Calculated properties

Q: What does r2SCAN+D3(BJ) give for TeBr in C2/m (+3.38% shear strain between [010] and [100])?
A: The mean nearest-neighbor separation is 2.741 Å, the shortest Br–neighbor distance in the first coordination shell is 2.570 Å and the distance from Br to its farthest first-shell neighbor is 2.945 Å.

Task: estimate the DFT (r2SCAN) result for Ni7Co in R-3m (on the lattice of Mn7Co) (remark: doubtful: a control may not isolate what it is meant to, or may not be quite as described).
Answer: mean nearest-neighbor separation 2.533 Å and average Ni-site bond length (8 nearest neighbors) 2.546 Å

Q: What does DFT (PBEsol) give for Mg2HgS2Te in Imm2 (on the lattice of Cd2HgS2Te)?
A: The mean nearest-neighbor separation is 2.567 Å and the average Mg-site bond length (4 nearest neighbors) is 2.595 Å.

Task: estimate the hybrid DFT (HSE06) result for RuIn3 in P4_2/mnm (+1% uniaxial strain along [100], other dimensions held).
Answer: mean nearest-neighbor separation 2.673 Å, shortest In–neighbor distance in the first coordination shell 2.655 Å and distance from In to its farthest first-shell neighbor 2.793 Å

Task: estimate the DFT (r2SCAN) result for Ga4PBi3 in R3m (on the lattice of Ga4AsBi3).
Answer: mean nearest-neighbor separation 2.616 Å and average P-site bond length (4 nearest neighbors) 2.544 Å

Q: What does DFT (r2SCAN) give for Cr6RuPd in Pm-3 (remark: doubtful)?
A: The mean nearest-neighbor separation is 2.247 Å.

Task: estimate the DFT (r2SCAN) result for Cr5B3 in I4/mcm (+3.38% shear strain between [001] and [100]).
Answer: mean nearest-neighbor separation 2.065 Å, shortest Cr–neighbor distance in the first coordination shell 2.120 Å and distance from Cr to its farthest first-shell neighbor 2.283 Å

Task: estimate the DFT (r2SCAN) result for alpha-Ti in P63/mmc (+1% biaxial strain in the (11-20) plane, other dimensions held).
Answer: mean nearest-neighbor separation 2.892 Å, shortest Ti–neighbor distance in the first coordination shell 2.892 Å and distance from Ti to its farthest first-shell neighbor 2.957 Å

Task: estimate the DFT (r2SCAN) result for ZrV2C in Cmcm (+2.4% biaxial strain in the (010) plane, other dimensions held).
Answer: mean nearest-neighbor separation 2.318 Å, shortest C–neighbor distance in the first coordination shell 2.230 Å and distance from C to its farthest first-shell neighbor 2.616 Å

Task: estimate the DFT (r2SCAN) result for Ti3Co3NiPtAl2 in Cm (-3.6% uniaxial strain along [010], other dimensions held).
Answer: mean nearest-neighbor separation 2.483 Å, shortest Pt–neighbor distance in the first coordination shell 2.539 Å and distance from Pt to its farthest first-shell neighbor 3.116 Å

Q: What does DFT (r2SCAN) give for Ti2NbAl in P4/mmm (on the lattice of Ti2MoAl)?
A: The mean nearest-neighbor separation is 2.751 Å and the average Nb-site bond length (14 nearest neighbors) is 2.932 Å.

Q: What does DFT (r2SCAN) give for Ca3HfGeO7 in I4mm (on the lattice of Sr3HfGeO7)?
A: The mean nearest-neighbor separation is 2.084 Å and the mean first-shell distance at the Ca site is 2.763 Å.

Q: What does DFT (r2SCAN) give for FeAu in Pm-3m (remark: not the ground state)?
A: The mean nearest-neighbor separation is 2.710 Å, the lattice parameter a is 3.129 Å and the shortest Au nearest-neighbor distance is 2.710 Å.

Task: estimate the DFT (PBEsol) result for CdAuSb in P63mc (on the lattice of MgAuSb).
Answer: mean nearest-neighbor separation 2.791 Å and average Cd-site bond length (3 nearest neighbors) 2.818 Å

Task: estimate the rev-vdW-DF2 result for AsTe2 in C2/m (-3% uniaxial strain along [100], other dimensions held).
Answer: mean nearest-neighbor separation 2.714 Å, shortest Te–neighbor distance in the first coordination shell 2.672 Å and distance from Te to its farthest first-shell neighbor 2.942 Å

Task: estimate the hybrid DFT (HSE06) result for B3 BeTe (+4.5% shear strain between [110] and [001]).
Answer: mean nearest-neighbor separation 2.411 Å, shortest Te–neighbor distance in the first coordination shell 2.411 Å and distance from Te to its farthest first-shell neighbor 2.467 Å